Compound	Symmetry	Case	Method	Result
monoclinic ordered W0.75Mo0.25Si2	C2/m, No. 12	ε_[100] = -2.25%, uniaxial	GGA-PBEsol	largest W–ligand distance in the first coordination shell 2.616 angstrom; average transverse strain 0.429 %
orthorhombic ordered W0.25Mo0.75Te2	Imm2, No. 44	ε_[001] = +0.75%, uniaxial	rVV10	largest W–ligand distance in the first coordination shell 2.770 angstrom; average transverse strain -0.198 %
raspite (PbWO4)	P21/c	+1% uniaxial strain along [100]	GGA-PBE	largest W–ligand distance in the first coordination shell 2.271 angstrom; average transverse strain -0.280 %
orthorhombic Ti2W3	Fmmm, No. 69	-1.5% (010) biaxial strain	r²SCAN	largest W–ligand distance in the first coordination shell 2.770 angstrom; perpendicular strain ε⊥ along the (010) normal 1.397 %
orthorhombic WTiO4	Cmmm, No. 65	-	GGA-PBE	largest W–ligand distance in the first coordination shell 2.035 angstrom
orthorhombic ordered W0.5Mo0.5SeTe	Imm2, No. 44	ε_[001] = +3%, uniaxial	PBE+D3(BJ)	largest W–ligand distance in the first coordination shell 2.739 angstrom; average transverse strain -0.521 %
W2TiMoSe8	Pmm2	-	r2SCAN+D3(BJ)	largest W–ligand distance in the first coordination shell 2.535 angstrom
orthorhombic TaW	Cmmm, No. 65	ε_[100] = +3%, uniaxial	GGA-PBEsol	largest W–ligand distance in the first coordination shell 2.803 angstrom; average transverse strain -0.960 %
orthorhombic VWN2	Pmm2, No. 25	-	GGA-PBEsol	largest W–ligand distance in the first coordination shell 2.141 angstrom
orthorhombic IrWO5	Amm2, No. 38	+1.6% (001) biaxial strain	GGA-PBE	largest W–ligand distance in the first coordination shell 2.043 angstrom; perpendicular strain ε⊥ along the (001) normal -0.580 %
monoclinic ordered W0.75Mo0.25	P2/m, No. 10	ε_[100] = -0.75%, uniaxial	GGA-PBEsol	largest W–ligand distance in the first coordination shell 2.732 angstrom; average transverse strain 0.228 %
orthorhombic WMo2ReSe8	Pmm2, No. 25	+2% (010) biaxial strain	PBE+D3(BJ)	largest W–ligand distance in the first coordination shell 2.541 angstrom; perpendicular strain ε⊥ along the (010) normal -1.060 %
orthorhombic TiW	Cmmm, No. 65	-	GGA-PBE	largest W–ligand distance in the first coordination shell 2.773 angstrom
monoclinic ordered W0.125Mo0.875	P2/m, No. 10	-2.4% (100) biaxial strain	LDA	largest W–ligand distance in the first coordination shell 2.773 angstrom; perpendicular strain ε⊥ along the (100) normal 2.683 %
orthorhombic NbW2MoSe8	Pmm2, No. 25	-0.75% (010) biaxial strain	r2SCAN+D3(BJ)	largest W–ligand distance in the first coordination shell 2.540 angstrom; perpendicular strain ε⊥ along the (010) normal 0.325 %
orthorhombic W6Mo	Fmmm, No. 69	+1% (010) biaxial strain	GGA-PBEsol	largest W–ligand distance in the first coordination shell 2.763 angstrom; perpendicular strain ε⊥ along the (010) normal -0.859 %
W2Mo	Fmmm	-3% uniaxial strain along [100]	GGA-PBE	largest W–ligand distance in the first coordination shell 2.745 angstrom; average transverse strain 0.848 %
orthorhombic WVC2	Pmm2, No. 25	-1.5% (100) biaxial strain	GGA-PBE	largest W–ligand distance in the first coordination shell 2.171 angstrom; perpendicular strain ε⊥ along the (100) normal 0.616 %
orthorhombic ordered W0.5Mo0.5N	Pmm2, No. 25	ε_[100] = +1.5%, uniaxial	r²SCAN	largest W–ligand distance in the first coordination shell 2.199 angstrom; average transverse strain -0.357 %
WMoTe4	Cm	+0.8% uniaxial strain along [010]	rev-vdW-DF2	largest W–ligand distance in the first coordination shell 2.741 angstrom; average transverse strain -0.219 %
orthorhombic ordered W0.5Mo0.5O3	Imma, No. 74	+1.5% (001) biaxial strain	r²SCAN	largest W–ligand distance in the first coordination shell 1.921 angstrom; perpendicular strain ε⊥ along the (001) normal -1.380 %
monoclinic ordered W0.875Mo0.125	C2/m, No. 12	ε_[010] = -1.6%, uniaxial	GGA-PBE	largest W–ligand distance in the first coordination shell 2.769 angstrom; average transverse strain 0.491 %
W2MoGeSi5	Cm	+3% biaxial strain in the (001) plane	r²SCAN	largest W–ligand distance in the first coordination shell 2.754 angstrom; perpendicular strain ε⊥ along the (001) normal -0.991 %
monoclinic ordered W0.25Mo0.75SeTe	Pm, No. 6	+1.5% (001) biaxial strain	rev-vdW-DF2	largest W–ligand distance in the first coordination shell 2.738 angstrom; perpendicular strain ε⊥ along the (001) normal -0.769 %
monoclinic ordered W0.25Mo0.75Se0.5Te1.5	Cm, No. 8	ε_[010] = -1%, uniaxial	rev-vdW-DF2	largest W–ligand distance in the first coordination shell 2.731 angstrom; average transverse strain 0.200 %
monoclinic ordered W0.6Mo0.4Si2	C2/m, No. 12	ε_[010] = +3%, uniaxial	GGA-PBEsol	largest W–ligand distance in the first coordination shell 2.629 angstrom; average transverse strain -0.564 %
orthorhombic ordered W0.375Mo0.625	Cmm2, No. 35	ε_[100] = +3.6%, uniaxial	r²SCAN	largest W–ligand distance in the first coordination shell 2.761 angstrom; average transverse strain -0.934 %
monoclinic ordered WNbSe3.5Te0.5	Pm, No. 6	-1.5% (001) biaxial strain	r2SCAN+D3(BJ)	largest W–ligand distance in the first coordination shell 2.718 angstrom; perpendicular strain ε⊥ along the (001) normal 0.569 %
orthorhombic ordered W0.25Mo0.75S2	Pmm2, No. 25	+3% (010) biaxial strain	PBE+D3(BJ)	largest W–ligand distance in the first coordination shell 2.425 angstrom; perpendicular strain ε⊥ along the (010) normal -0.963 %
orthorhombic ordered W0.2Mo0.8C	Amm2, No. 38	+1.6% (001) biaxial strain	GGA-PBEsol	largest W–ligand distance in the first coordination shell 2.201 angstrom; perpendicular strain ε⊥ along the (001) normal -0.943 %
orthorhombic ordered W0.75Mo0.25N	Pmm2, No. 25	-	GGA-PBE	largest W–ligand distance in the first coordination shell 2.215 angstrom
orthorhombic ordered Hf0.5Zr0.5WCr	Imm2, No. 44	ε_[010] = -0.8%, uniaxial	GGA-PBEsol	largest W–ligand distance in the first coordination shell 2.615 angstrom; average transverse strain 0.273 %